{"compound": "ordered ZrPtSe3.5Te0.5", "space_group": "No. 156", "system": "+1.5% uniaxial strain along [1-100]", "method": "r2SCAN+D3(BJ)", "electronic DOS in a window of about ±0.4 eV centered on the Fermi energy [states/eV per atom]": 0.208, "strain energy [meV per atom]": 1.883, "uniaxial stress (+ tensile, − compressive) [GPa]": 1.677}